H abstraction from adsorbed Hhfac, leaving hfac* and H*, on the (100) surface of Rh, Hhfac: hexafluoroacetylacetone (enol), hfac: hexafluoroacetylacetonate | rev-vdW-DF2 (remark: this method missed its lab check) | activation barrier from the adsorbed reactant 0.91 eV | energy of the transition state relative to the gas-phase reactant -1.50 eV
S-adsorbed ZrN(100) (θ = 9.5 S/nm², initially adsorbate-free surface), removal of one surface atom as Zr(g), surface area of 0.84 nm² per cell | rev-vdW-DF2//r2SCAN+rVV10 (remark: not checked against measurements; a rebuilt layer, which a real surface needn't reach; an upper bound; the slab may be too thin) | removal energy (at the easiest site found, with any ligands taken from the surface) 11.60 eV
hydrogenated amorphous silicon, with 10% H (modelled as H12Si108), reaction Si-Si + H2S → Si-SH + H-Si of one molecule with one Si-Si bond, at one 2.29 Å bond picked as typical, with the attacked Si bonded to 1 H and 3 Si, and the leaving Si to 4 Si at angles of 103°, 113° and 123° to the bond | rev-vdW-DF2 on r2SCAN+rVV10 geometries (remark: the same calculation in r2SCAN+rVV10 missed its lab check on reaction energies; a learned potential made the glass; other bonds change too; some cells of the glass have a lower form; the attacked bond doesn't fully break) | reaction energy (from the free gas and the empty glass, negative if favourable) 1.14 eV
amorphous phase of In-Ga-Zn-O with 1:2:1 cation stoichiometry, In atom (bonded to 6 O at 2.10 to 2.35 Å), sample 5, generated by quenching, no defect introduced | r2SCAN with semicore states (remark: such values missed their lab check, which had only other elements; a learned potential made the glass) | quadrupole coupling C_Q of ¹¹⁵In -209 MHz
amorphous phase of In-Ga-Zn-O with 1:3:6 cation stoichiometry, Ga atom (bonded to 4 O at 1.82 to 1.86 Å) (the lower in coupling of 2 such), sample 7, generated by quenching, no defect introduced | r2SCAN with semicore states (remark: such values missed their lab check; a learned potential made the glass) | quadrupole coupling C_Q of ⁷¹Ga 11.9 MHz
TaN in P-62m, Mn migration by the interstitial mechanism | RPBE on r2SCAN geometries (remark: not checked against measurements; may not be converged with the cell's size; a lower path may be missing) | solution energy at the highest saddle (against bulk Mn) 7.94 eV
cleavage of the Si-N bond in Si(NH2)2(OH)-N(SiH3)2 (Si3N4 cluster model) by aqueous HF in the presence of H3PO4, 3 extra explicit H2O, [preassociated etchant] = 1 M, associative mechanism | ωB97M-V/SMD//B3LYP-D4 (remark: this method missed its lab check; probably overstates the barrier, as another protonated group would leave first; ωB97M-V's Si-N barriers are far below those from measured etch rates) | gas-phase electronic part of the Gibbs energy barrier at 25 °C 63.7 kJ/mol | continuum solvation part of the Gibbs energy barrier at 25 °C -3.0 kJ/mol | zero-point part of the Gibbs energy barrier at 25 °C -14.0 kJ/mol | thermal enthalpy part of the Gibbs energy barrier at 25 °C 0.8 kJ/mol | entropic (-TΔS) part of the Gibbs energy barrier at 25 °C -2.1 kJ/mol
a Ga vacancy near the interface of SiO2 on the polar faces of GaN, 3.9 Å into the GaN from interface 2, the N face, (000-1), of GaN against SiO2, at a site bonded to 4 N | TASK (remark: one site in one model; a metastable level in HSE06; the defect moves or rebonds away from this site; not converged with the cell's size; the same calculation in HSE06 missed its lab check) | transition level above valence band of GaN (+2/+1) 0.69 eV
pristine Ag(111), ordered monolayer of the sulfonic acid C6H6O3S (R-SO3H → RSO3* + ½ H2, R = phenyl), areal density 4.63 nm⁻², 2-molecule supercell | rev-vdW-DF2 (remark: not checked against measurements) | reaction energy per molecule (from the uncoated surface and the gas, negative if favourable) -1.20 eV | reaction energy per area (from the uncoated surface and the gas, negative if favourable) -5.5 eV/nm² | work function of the uncoated surface 4.78 eV
trimolybdenum silicide in Pm-3n, Na-on-Mo substitution | RPBE on r2SCAN geometries (remark: not checked against measurements) | solution energy (against bulk Na and bulk Mo) 3.45 eV
monoclinic hafnium oxide in P2_1/c, Ba-on-Hf substitution adjacent to a Nb-on-Hf substitution, charge 0, spin 1/2, about C1 symmetry, nucleus: O with 3 Hf at 2.05 to 2.12 Å, 2.66 Å from the atom with the most spin | PBEsol on HSE06 geometries (remark: this charge is never the stable one) | isotropic ¹⁷O hyperfine coupling a -4.83 MHz | axial ¹⁷O hyperfine coupling b (A∥ = a + 2b) -5.45 MHz | quadrupole coupling eQVzz/h of ¹⁷O -0.46 MHz | net spin on the atom (in its Voronoi cell) 0.034 electrons
amorphous phase of In-Ga-Zn-O with 2:3:1 cation stoichiometry, metal with a share of the trapped electrons at interstitial H (charge -1; with two electrons trapped on metals) | LAK ΔSCF on r2SCAN geometries (remark: not checked against measurements; a learned potential made the glass; without the cell's charged background, about 0.2 eV higher per unit of positive charge; some sites may ionize in a larger cell; some sites aren't minima in HSE06; most sites include a lasting rearrangement of the glass; most sites are probably less stable than at charge +1) | core-level Ga 2p binding-energy shift (relative to its element's mean in the defect-free film, mean over 20 sites where that is Ga) -0.58 eV | core-level Ga 2p binding-energy shift (relative to its element's mean in the defect-free film, lowest of 20 sites where that is Ga) -1.03 eV | core-level Ga 2p binding-energy shift (relative to its element's mean in the defect-free film, highest of 20 sites where that is Ga) 0.13 eV